Calculated properties

WSi2 in I4/mmm, C11b structure, in shear on (013) along [100], other stresses relaxed by r2SCAN => strain energy at 1.4% shear strain 1.8 meV per atom, strain energy at 3.5% shear strain 11.2 meV per atom, strain energy at 7% shear strain 44.4 meV per atom, strain energy at 10.5% shear strain 97.6 meV per atom, strain energy at 14% shear strain 167.7 meV per atom, strain energy at 17.5% shear strain 250.4 meV per atom